Computed values

When In6BiSb2Se3 [No. 12] is calculated with DFT (LDA), the V/N is 25.7 Å³ per atom.
When a (101)-oriented film of Mg2PdSn2 (about 9 Å thick (on the ordered crystal's own axes), with Zn for the outermost Mg) is calculated with optB88-vdW, the DOS within ~0.2 eV of EF is 0.245 states/eV per atom.